{"formula": "Si3H8* → SiH3SiH2SiH2* + H* elementary reaction on Si-terminated IrSi ((011) facet, axes b < a < c) with an F precoverage of 5.1 per nm²", "case": "supercell area of 1.57 nm²", "xc": "harmonic transition-state theory on r²SCAN+rVV10//rev-vdW-DF2", "remark": "the same calculation in rev-vdW-DF2 missed its lab check on clean surfaces' barriers", "log₁₀(k_−1/s⁻¹), reverse step, per site with θ = 1 for each reacting adsorbate, T = 300 °C": -3.9}
{"formula": "pristine aluminum (111) substrate", "case": "C atom (in C4H10AlO; bonded to 3 H and C; one of 2 alike) of the adsorbed product of the step AlMe2(OiPr) → AlMe(OiPr)* + Me*, at a coverage of 0.91/nm²", "xc": "PBEsol ΔSCF on r²SCAN+rVV10 geometries", "remark": "not checked against measurements; the product may have lower forms; the hole is probably overscreened in this small cell", "core-level C 1s binding-energy shift (relative to C bonded to 3 H and C in gaseous AlMe2(OiPr), after adding the adsorbate-free surface's work function) [eV]": -0.77}